Relaxed structures from a DFT study of these cases:
- an As dangling bond (backed by one Al, one Ga and one In) with added SH near the interface of Al2O3 on As-terminated In0.5Ga0.5As(001)
- an As dangling bond (backed by one Al, one Ga and one In) near the interface of Al2O3 on As-terminated In0.5Ga0.5As(001)

They can include metastable forms and reference structures, such as a clean host or a free molecule. Learned potentials proposed many of the starting structures, and made any amorphous part.

A periodic cell (Al58As56Ga24H4In24O81S), relaxed in r2SCAN:
248
Lattice="11.849 0 0 0 11.7451 0 -0.5169 -0.4714 31.2563" pbc="T T T"
As 0.876 0.678 0.197
As 8.006 2.035 0.207
As 4.169 4.729 0.25
As 8.111 7.741 0.233
As 10.65 4.847 0.44
H 5.278 5.75 0.45
As 0.677 6.508 0.551
As 3.43 9.314 0.633
As 9.601 9.689 0.62
In 11.798 2.73 1.539
In 5.773 8.723 1.534
In 5.746 2.915 1.65
Ga 2.623 11.447 1.575
Ga 8.531 -0.005 1.72
Ga 2.634 5.716 1.927
Ga 8.991 5.943 1.862
In 11.675 8.62 1.894
As 4.097 1.294 2.966
As 10.081 1.375 3.1
As 7.384 4.403 3.091
As 4.186 7.199 3.191
As 7.245 10.172 3.183
As 1.415 4.092 3.28
As 1.386 10.134 3.3
As 10.117 7.291 3.512
Ga 2.851 2.707 4.646
Ga 8.684 2.826 4.553
In 5.637 11.662 4.602
In 11.709 5.631 4.741
In 5.715 5.704 4.67
Ga 2.796 8.643 4.665
In 11.578 11.616 4.657
Ga 8.633 8.755 4.75
As 7.297 1.365 6.045
As 1.42 1.286 6.102
As 4.164 4.192 6.134
As 10.009 4.228 6.131
As 1.435 7.181 6.136
As 7.275 7.223 6.138
As 4.107 10.165 6.12
As 10.022 10.179 6.183
In 11.665 2.77 7.549
Ga 2.786 5.697 7.55
Ga 8.643 -0.083 7.554
In 5.751 2.771 7.629
Ga 8.664 5.752 7.572
In 11.648 8.649 7.587
In 5.694 8.702 7.595
Ga 2.742 11.588 7.61
As 10.039 1.33 9.009
As 1.395 4.269 9.004
As 4.115 7.176 9.014
As 7.299 10.19 9.026
As 4.113 1.316 9.083
As 7.32 4.296 9.07
As 10.024 7.202 9.061
As 1.382 10.121 9.077
In 11.6 -0.143 10.502
Ga 2.737 2.829 10.493
Ga 8.723 2.815 10.468
In 11.625 5.688 10.487
In 5.696 5.765 10.53
Ga 2.751 8.601 10.49
Ga 8.643 8.719 10.491
In 5.733 -0.131 10.555
As 1.3 1.417 11.928
As 4.154 10.044 11.925
As 7.356 1.408 11.955
As 10.082 4.198 11.996
As 4.089 4.291 11.995
As 1.355 7.146 11.954
As 7.282 7.258 11.976
As 9.987 10.178 11.985
Ga 2.713 -0.153 13.154
Ga 8.68 5.729 13.312
In 5.794 2.903 13.425
In 11.557 8.604 13.36
Ga 8.668 -0.031 13.469
Ga 2.691 5.712 13.477
In 11.611 2.769 13.625
In 5.728 8.687 13.573
As 4.172 1.215 14.555
As 1.308 10.225 14.587
As 10 7.087 14.824
As 7.356 4.418 14.919
As 4.008 7.174 14.945
As 7.422 10.229 14.936
As 1.412 4.208 15.118
As 10.001 1.345 15.189
Ga 2.714 8.941 16.106
Ga 2.913 2.466 16.182
In 5.549 -0.201 16.257
In 5.793 5.912 16.445
Ga 8.794 8.597 16.381
In -0.196 11.364 16.408
Ga 8.538 2.954 16.535
In 11.536 5.74 16.471
As 0.796 7.926 17.417
As 4.652 3.66 17.518
As 6.652 8.093 17.5
As 2.046 0.531 17.628
As 6.567 1.939 17.763
As 3.743 10.409 17.794
H 7.445 10.74 17.834
As 10.678 9.405 17.885
As 9.982 4.516 18.24
S 8.543 11.388 18.266
H 1.273 7.665 18.832
Al 3.137 3.909 19.41
O 1.521 4.652 19.679
O 0.065 2.029 19.801
Al -0.093 3.831 19.818
O 6.88 5.849 19.801
Al 6.931 7.826 19.892
Al 1.607 1.049 19.954
Al 8.632 5.687 20
Al 7.381 1.732 20.131
O 6.879 9.587 20.23
O 2.85 2.381 20.332
O 4.571 0.272 20.445
O 9.06 2.336 20.418
Al 8.384 10.598 20.434
O 3.871 5.117 20.533
O 8.751 7.447 20.475
Al 10.503 1.286 20.573
O 6.013 2.715 20.827
Al 5.74 10.823 20.815
O 10 11.397 20.752
Al 5.506 5.716 20.875
O 7.223 0.164 20.987
Al 4.438 1.857 20.957
Al 2.179 5.805 21.031
O 5.465 7.476 21.075
O 1.113 -0.064 21.173
O 2.682 7.492 21.399
O 11.207 3.884 21.545
O 8.729 4.893 21.606
O 0.444 6.387 21.551
Al 9.772 8.236 21.789
O -0.339 8.879 21.832
Al 4.19 8.284 22.022
O 8.91 9.747 22.011
Al 9.37 3.262 22.072
O 4.775 9.994 22.095
Al 0.643 10.424 22.243
Al 1.102 7.88 22.324
O 10.432 1.398 22.37
O 6.221 5.093 22.403
Al 6.183 3.297 22.531
O 1.974 4.73 22.501
O 4.26 2.656 22.578
Al 0.153 5.046 22.634
Al 9.774 11.264 22.607
O 7.824 2.537 22.715
Al 7.888 5.848 22.911
O 1.933 9.456 22.949
Al 2.702 3.304 23.119
O 9.312 7.046 23.061
O 11.328 10.989 23.52
Al 11.349 2.204 23.596
O 1.245 2.431 23.598
Al 4.832 10.968 23.627
O 5.914 0.769 23.699
O 4.105 7.709 23.727
O 10.111 3.41 23.784
O 8.582 -0.099 23.889
Al 7.562 1.339 23.976
O 1.292 7.376 24.038
O 3.573 0.514 24.185
O 7.047 7.08 24.196
O 6.022 3.186 24.334
O -0.282 5.282 24.348
O 8.202 4.912 24.433
O 6.209 10.042 24.386
Al 4.671 1.92 24.513
Al 2.596 8.623 24.511
Al 8.776 7.508 24.714
O 3.263 3.314 24.818
Al 5.393 7.204 24.813
O 3.801 9.962 24.842
Al 7.883 10.315 24.929
O 9.103 9.139 24.969
Al 9.92 4.702 25.093
Al -0.282 -0.328 25.226
O -0.306 1.498 25.226
Al 6.629 4.607 25.16
Al 0.879 6.221 25.298
Al 1.461 2.332 25.449
O 5.115 5.518 25.368
Al 3.005 -0.349 25.682
O 8.007 1.652 25.717
O 1.253 10.727 25.763
O 9.666 6.527 25.918
Al 3.639 4.644 25.955
O 2.477 5.895 25.977
Al 5.419 9.877 26.008
O 5.007 1.888 26.314
O 5.366 8.115 26.345
O 2.238 8.45 26.279
O 10.238 -0.116 26.403
O 2.461 1.219 26.384
O 0.969 3.621 26.433
Al 9.728 1.69 26.453
O 9.863 3.556 26.475
O 7.159 10.315 26.581
Al 6.662 2.249 26.731
O 6.814 4.026 26.784
O 0.322 6.727 26.901
O 4.407 11.048 26.906
Al 10.555 7.459 27.237
O 11.146 9.154 27.25
Al 1.109 9.526 27.27
O 3.569 3.814 27.543
Al 2.145 6.99 27.489
Al 3.563 1.983 27.6
Al 10.643 10.754 27.908
Al 1.103 3.596 28.145
Al 5.214 7.587 28.061
O 8.485 8.342 28.208
Al 7.762 9.938 28.201
O 9.486 1.85 28.265
Al 9.711 3.654 28.287
O 3.835 6.489 28.255
O 0.496 11.084 28.29
O 6.989 1.931 28.398
Al 6.768 4.787 28.374
O 6.59 6.529 28.435
O 1.78 8.44 28.626
O 1.911 2.08 28.712
O 9.115 11.007 28.735
Al 4.796 11.141 28.67
O 11.346 4.032 28.813
O 8.474 4.853 28.789
O 1.682 5.248 28.789
O 10.358 6.68 28.842
O 4.705 9.108 28.827
O 4.529 1.264 28.937
Al 3.623 4.869 29.044
O 6.604 11.06 29.013
Al 8.106 0.728 29.148
Al 8.457 6.791 29.091
O 2.997 11.008 29.212
Al 1.556 0.388 29.344
O 5.483 4.019 29.282
Al -0.094 5.676 29.43
Al 3.048 9.247 29.582
Al 5.774 2.273 29.682
H 9.527 9.417 30.454

A periodic cell (Al58As56Ga24H4In24O81S), relaxed in r2SCAN:
248
Lattice="11.849 0 0 0 11.7451 0 -0.5169 -0.4714 31.2563" pbc="T T T"
As 0.887 0.684 0.203
As 8.005 2.035 0.201
As 4.174 4.735 0.249
As 8.122 7.75 0.234
As 10.663 4.861 0.444
H 5.282 5.757 0.442
As 0.69 6.521 0.551
As 3.442 9.321 0.633
As 9.615 9.697 0.619
In 11.81 2.74 1.539
In 5.786 8.732 1.533
Ga 2.637 11.454 1.579
Ga 8.541 0.003 1.718
In 5.758 2.926 1.651
Ga 2.646 5.725 1.928
Ga 9.004 5.955 1.867
In 11.69 8.632 1.897
As 4.113 1.302 2.971
As 10.093 1.384 3.099
As 7.398 4.412 3.095
As 4.201 7.207 3.191
As 7.26 10.179 3.183
As 1.427 4.101 3.282
As 1.404 10.142 3.308
As 10.133 7.303 3.516
Ga 2.865 2.717 4.648
Ga 8.7 2.835 4.557
In 5.657 11.671 4.606
In 11.725 5.642 4.745
In 5.73 5.716 4.674
Ga 2.817 8.649 4.671
In 11.594 11.63 4.658
Ga 8.649 8.768 4.754
As 1.436 1.298 6.107
As 7.316 1.374 6.052
As 4.179 4.203 6.137
As 10.027 4.238 6.136
As 1.455 7.187 6.143
As 7.292 7.234 6.143
As 4.135 10.168 6.126
As 10.04 10.193 6.186
Ga 8.667 -0.069 7.564
In 5.767 2.781 7.63
In 11.684 2.784 7.559
Ga 2.803 5.702 7.562
Ga 8.682 5.765 7.574
In 5.724 8.713 7.615
In 11.669 8.664 7.586
Ga 2.764 11.593 7.604
As 10.061 1.346 9.024
As 1.416 4.273 9.024
As 4.133 7.184 9.025
As 7.337 10.202 9.047
As 4.133 1.317 9.079
As 7.338 4.307 9.071
As 10.047 7.216 9.06
As 1.404 10.136 9.075
In 11.637 -0.121 10.509
Ga 2.756 2.81 10.501
Ga 8.738 2.835 10.478
In 11.641 5.708 10.493
In 5.711 5.763 10.536
Ga 2.768 8.617 10.492
Ga 8.697 8.738 10.51
In 5.758 -0.115 10.559
As 4.172 10.065 11.923
As 1.327 1.414 11.97
As 7.381 1.419 11.966
As 10.101 4.218 12.004
As 4.117 4.26 11.992
As 1.369 7.17 11.957
As 7.311 7.268 11.959
As 10.069 10.184 12.018
Ga 2.743 -0.163 13.203
Ga 8.706 5.762 13.31
Ga 2.676 5.67 13.428
In -0.189 8.654 13.447
Ga 8.747 0.004 13.455
In 5.806 2.879 13.461
In 5.759 8.7 13.539
In -0.225 2.795 13.644
As 4.13 1.256 14.624
As 1.436 10.23 14.741
As 4.014 7.146 14.839
As 9.993 7.149 14.831
As 7.377 4.446 14.918
As 7.404 10.315 14.875
As 1.4 4.272 15.12
As 10.024 1.357 15.202
Ga 2.879 8.859 16.212
In 5.538 -0.144 16.287
Ga 2.804 2.488 16.262
Ga 8.807 8.796 16.265
In 5.686 5.859 16.362
In -0.086 -0.247 16.513
Ga 8.551 2.977 16.527
In 11.538 5.819 16.483
As 4.633 3.663 17.528
As 0.832 7.984 17.47
As 6.643 8.013 17.518
As 2.138 0.573 17.649
As 6.564 1.98 17.759
As 4.684 9.613 17.797
As 10.666 9.473 17.866
H 7.396 10.848 17.858
As 9.981 4.548 18.236
S 8.55 11.396 18.273
H 1.198 7.671 18.907
Al 3.11 3.901 19.422
O 1.502 4.665 19.683
O 0.025 2.054 19.827
Al -0.112 3.845 19.828
O 6.877 5.856 19.797
Al 1.571 1.076 19.922
Al 6.925 7.811 19.946
Al 8.631 5.675 20.013
Al 7.361 1.731 20.13
O 6.892 9.564 20.235
O 4.529 0.268 20.403
O 9.036 2.341 20.421
O 2.823 2.402 20.378
Al 8.365 10.601 20.448
O 3.856 5.12 20.532
O 8.743 7.443 20.473
Al 10.479 1.291 20.58
Al 5.689 10.796 20.732
O 5.99 2.708 20.824
O 9.975 11.403 20.763
Al 5.495 5.699 20.871
O 7.174 0.151 20.95
Al 4.415 1.841 20.955
Al 2.167 5.811 21.032
O 1.081 -0.051 21.146
O 5.464 7.46 21.092
O 2.671 7.499 21.393
O 11.184 3.903 21.555
O 8.71 4.889 21.614
O 0.433 6.396 21.554
Al 9.765 8.238 21.793
O -0.351 8.887 21.825
Al 4.178 8.284 22.018
O 8.899 9.745 22.02
Al 9.356 3.259 22.082
O 4.762 9.992 22.067
Al 0.635 10.439 22.227
Al 1.091 7.891 22.321
O 10.409 1.406 22.376
O 6.209 5.081 22.399
Al 6.164 3.284 22.531
O 1.965 4.737 22.504
O 4.259 2.644 22.584
Al 0.145 5.056 22.639
Al 9.766 11.263 22.614
O 7.808 2.53 22.714
Al 7.872 5.843 22.918
O 1.92 9.465 22.941
Al 2.691 3.297 23.1
O 9.3 7.043 23.058
O 11.324 10.995 23.516
Al 11.338 2.209 23.596
O 1.233 2.431 23.588
Al 4.829 10.964 23.604
O 5.907 0.763 23.704
O 4.091 7.709 23.722
O 10.094 3.409 23.793
O 8.57 -0.101 23.89
Al 7.551 1.339 23.982
O 1.278 7.385 24.036
O 3.563 0.51 24.171
O 7.035 7.078 24.19
O 6.015 3.18 24.338
O 8.19 4.912 24.439
O -0.293 5.285 24.352
O 6.199 10.029 24.37
Al 4.659 1.916 24.508
Al 2.585 8.63 24.506
Al 8.766 7.504 24.713
O 3.247 3.312 24.808
Al 5.379 7.201 24.806
O 3.795 9.962 24.83
Al 7.871 10.307 24.916
O 9.095 9.135 24.965
Al 9.911 4.703 25.098
Al -0.284 -0.323 25.223
O -0.31 1.501 25.224
Al 6.617 4.603 25.162
Al 0.869 6.228 25.296
Al 1.46 2.338 25.439
O 5.103 5.515 25.361
Al 3 -0.348 25.671
O 8.001 1.653 25.72
O 1.248 10.727 25.759
Al 3.624 4.641 25.947
O 9.657 6.527 25.919
O 2.467 5.898 25.972
Al 5.407 9.873 25.994
O 4.997 1.885 26.31
O 5.356 8.112 26.338
O 2.233 8.452 26.276
O 10.235 -0.114 26.399
O 2.455 1.22 26.375
O 0.963 3.62 26.43
Al 9.722 1.691 26.452
O 9.854 3.557 26.479
O 7.148 10.308 26.568
Al 6.651 2.249 26.729
O 6.803 4.027 26.786
O 0.314 6.731 26.901
O 4.399 11.044 26.897
Al 10.545 7.462 27.239
O 11.142 9.155 27.249
Al 1.105 9.528 27.268
O 3.562 3.814 27.537
Al 2.139 6.993 27.484
Al 3.555 1.982 27.595
Al 10.639 10.755 27.903
Al 1.095 3.593 28.141
Al 5.207 7.586 28.056
O 8.486 8.338 28.197
Al 7.757 9.933 28.188
O 9.48 1.847 28.266
Al 9.703 3.651 28.289
O 3.827 6.489 28.251
O 0.491 11.086 28.289
O 6.983 1.93 28.395
Al 6.76 4.787 28.376
O 6.584 6.53 28.437
O 1.776 8.441 28.624
O 1.906 2.078 28.707
O 9.108 11.003 28.727
Al 4.791 11.139 28.66
O 11.34 4.028 28.814
O 8.466 4.851 28.793
O 1.676 5.242 28.79
O 10.354 6.677 28.844
O 4.702 9.107 28.821
O 4.523 1.262 28.931
Al 3.613 4.868 29.039
O 6.601 11.058 29.002
Al 8.098 0.723 29.141
Al 8.454 6.79 29.09
O 2.993 11.006 29.206
Al 1.554 0.387 29.341
O 5.475 4.016 29.28
Al -0.099 5.672 29.432
Al 3.045 9.247 29.579
Al 5.767 2.269 29.677
H 9.541 9.422 30.452

A periodic cell (Al58As56Ga24H4In24O81S), relaxed in HSE06:
248
Lattice="11.849 0 0 0 11.7451 0 -0.5169 -0.4714 31.2563" pbc="T T T"
As 0.882 0.677 0.203
As 8.005 2.035 0.199
As 4.192 4.742 0.247
As 8.12 7.75 0.246
As 10.669 4.857 0.438
H 5.294 5.772 0.438
As 0.681 6.516 0.55
As 3.43 9.303 0.634
As 9.606 9.688 0.625
In 11.814 2.737 1.534
In 5.781 8.736 1.528
In 5.754 2.925 1.644
Ga 2.643 11.453 1.571
Ga 8.538 0.001 1.716
Ga 2.649 5.729 1.917
Ga 9.003 5.948 1.864
In 11.688 8.631 1.889
As 4.119 1.302 2.968
As 10.096 1.383 3.092
As 7.393 4.405 3.089
As 4.206 7.21 3.183
As 7.253 10.18 3.177
As 1.423 4.106 3.272
As 1.401 10.141 3.297
As 10.137 7.301 3.508
Ga 2.862 2.719 4.642
Ga 8.701 2.833 4.554
In 11.595 11.628 4.649
In 5.656 11.67 4.604
In 11.726 5.643 4.739
In 5.73 5.717 4.666
Ga 2.814 8.649 4.665
Ga 8.648 8.767 4.747
As 1.429 1.299 6.101
As 7.312 1.373 6.05
As 4.181 4.206 6.131
As 10.032 4.239 6.132
As 1.449 7.188 6.14
As 7.288 7.233 6.138
As 4.136 10.168 6.122
As 10.044 10.193 6.179
Ga 8.667 -0.07 7.563
In 5.765 2.784 7.624
In 11.683 2.785 7.556
Ga 2.802 5.704 7.56
Ga 8.682 5.765 7.572
In 5.723 8.712 7.609
In 11.667 8.666 7.583
Ga 2.762 11.595 7.602
As 10.064 1.347 9.024
As 1.41 4.274 9.024
As 4.136 7.187 9.024
As 7.331 10.2 9.045
As 4.136 1.321 9.076
As 7.331 4.308 9.069
As 10.05 7.218 9.059
As 1.397 10.138 9.074
In 11.634 -0.12 10.51
Ga 2.754 2.812 10.503
Ga 8.734 2.836 10.479
In 11.64 5.71 10.493
In 5.708 5.765 10.534
Ga 2.766 8.621 10.493
Ga 8.695 8.738 10.512
In 5.756 -0.114 10.554
As 4.175 10.069 11.925
As 1.32 1.416 11.972
As 7.372 1.418 11.967
As 10.101 4.222 12.005
As 4.12 4.263 11.995
As 1.363 7.172 11.96
As 7.302 7.269 11.962
As 10.069 10.186 12.02
Ga 2.741 -0.16 13.205
Ga 8.7 5.763 13.315
Ga 2.674 5.673 13.432
In -0.192 8.655 13.45
Ga 8.742 0.003 13.458
In 5.803 2.879 13.463
In 5.754 8.701 13.541
In 11.62 2.8 13.643
As 4.129 1.263 14.63
As 1.431 10.231 14.743
As 4.015 7.152 14.846
As 9.988 7.156 14.836
As 7.37 4.442 14.925
As 7.391 10.316 14.881
As 1.389 4.277 15.123
As 10.025 1.36 15.202
Ga 2.873 8.865 16.219
In 5.531 -0.141 16.287
Ga 2.796 2.492 16.267
Ga 8.799 8.805 16.27
In 5.684 5.861 16.362
In -0.087 -0.242 16.506
Ga 8.553 2.974 16.535
In 11.53 5.824 16.484
As 4.643 3.657 17.53
As 0.809 7.996 17.46
As 6.63 8.018 17.518
As 2.14 0.561 17.645
As 6.555 1.979 17.76
As 4.691 9.617 17.796
As 10.662 9.488 17.859
H 7.386 10.838 17.873
As 9.988 4.54 18.241
S 8.538 11.398 18.278
H 1.172 7.684 18.897
Al 3.118 3.888 19.431
O 1.512 4.652 19.689
O 0.026 2.044 19.832
Al -0.103 3.833 19.837
O 6.881 5.857 19.802
Al 1.57 1.061 19.924
Al 6.925 7.806 19.947
Al 8.633 5.674 20.019
Al 7.364 1.718 20.131
O 6.893 9.559 20.238
O 4.531 0.256 20.412
O 9.037 2.335 20.427
O 2.83 2.386 20.381
Al 8.364 10.599 20.449
O 3.863 5.114 20.533
O 8.745 7.44 20.473
Al 10.481 1.288 20.591
Al 5.69 10.787 20.735
O 5.994 2.692 20.829
O 9.968 11.405 20.772
Al 5.5 5.695 20.874
O 7.171 0.142 20.952
Al 4.421 1.829 20.958
Al 2.175 5.802 21.035
O 1.069 -0.068 21.142
O 5.465 7.453 21.097
O 2.674 7.492 21.393
O 11.195 3.891 21.563
O 8.716 4.882 21.616
O 0.444 6.381 21.555
Al 9.754 8.233 21.798
O -0.358 8.868 21.828
Al 4.179 8.277 22.02
O 8.9 9.744 22.018
Al 9.356 3.251 22.086
O 4.762 9.985 22.071
Al 0.619 10.425 22.222
Al 1.092 7.88 22.318
O 10.407 1.404 22.385
O 6.215 5.068 22.397
Al 6.168 3.271 22.533
O 1.978 4.733 22.505
O 4.264 2.636 22.584
Al 0.161 5.044 22.642
Al 9.759 11.259 22.62
O 7.811 2.521 22.72
Al 7.872 5.827 22.92
O 1.908 9.456 22.934
Al 2.701 3.294 23.098
O 9.275 7.042 23.058
O 11.316 10.986 23.517
Al 11.347 2.215 23.588
O 1.24 2.442 23.58
Al 4.825 10.959 23.608
O 5.905 0.758 23.709
O 4.088 7.709 23.723
O 10.101 3.409 23.791
O 8.559 -0.113 23.896
Al 7.546 1.331 23.987
O 1.281 7.375 24.03
O 3.567 0.505 24.172
O 7.022 7.045 24.212
O 6.019 3.175 24.34
O 8.195 4.906 24.443
O -0.285 5.279 24.352
O 6.186 10.022 24.375
Al 4.66 1.91 24.511
Al 2.577 8.627 24.496
Al 8.752 7.485 24.718
O 3.25 3.307 24.805
Al 5.364 7.19 24.814
O 3.784 9.959 24.827
Al 7.854 10.294 24.916
O 9.067 9.116 24.968
Al 9.916 4.696 25.096
Al -0.277 -0.311 25.217
O -0.285 1.5 25.206
Al 6.612 4.61 25.155
Al 0.873 6.227 25.295
Al 1.465 2.335 25.43
O 5.088 5.504 25.36
Al 2.998 -0.35 25.669
O 7.992 1.648 25.722
O 1.246 10.73 25.762
O 9.666 6.521 25.916
Al 3.612 4.632 25.951
O 2.468 5.9 25.974
Al 5.395 9.863 25.996
O 4.992 1.887 26.31
O 5.339 8.103 26.342
O 2.216 8.455 26.261
O 10.248 -0.096 26.399
O 2.458 1.218 26.367
O 0.978 3.615 26.426
Al 9.699 1.691 26.463
O 9.853 3.548 26.476
O 7.134 10.292 26.568
Al 6.642 2.26 26.722
O 6.798 4.034 26.781
O 0.322 6.729 26.902
O 4.392 11.037 26.893
Al 10.554 7.452 27.236
O 11.133 9.152 27.243
Al 1.095 9.531 27.262
O 3.556 3.81 27.539
Al 2.143 7.012 27.467
Al 3.548 1.979 27.591
Al 10.634 10.754 27.896
Al 1.093 3.581 28.138
Al 5.196 7.58 28.061
O 8.467 8.338 28.218
Al 7.747 9.931 28.186
O 9.462 1.851 28.268
Al 9.693 3.652 28.287
O 3.81 6.49 28.255
O 0.484 11.074 28.292
O 6.972 1.929 28.385
Al 6.751 4.786 28.375
O 6.57 6.526 28.445
O 1.782 8.449 28.609
O 1.9 2.064 28.7
O 9.099 11.005 28.709
Al 4.786 11.139 28.653
O 11.333 4.019 28.801
O 8.458 4.854 28.787
O 1.67 5.211 28.809
O 10.35 6.67 28.836
O 4.7 9.105 28.822
O 4.517 1.258 28.925
Al 3.588 4.866 29.037
O 6.595 11.06 28.997
Al 8.08 0.719 29.132
Al 8.447 6.789 29.093
O 2.994 11.004 29.209
Al 1.551 0.378 29.34
O 5.473 4.01 29.278
Al -0.106 5.656 29.43
Al 3.045 9.247 29.577
Al 5.76 2.267 29.666
H 9.516 9.426 30.456
